Simulation summary

r²SCAN+rVV10 predicts that benzenethiol adsorbed on clean Ru(0001) surface (simulation cell cross-section 1.01 nm²) has a d_min(S_molecule–Ru_surface) of 2.35 angstrom, a d_min(C_molecule–Ru_surface) of 2.12 angstrom, a greatest lengthening of any carbon–carbon bond in the molecule upon adsorption of 4 % and a total Bader charge of the adsorbed molecule of -0.58 e.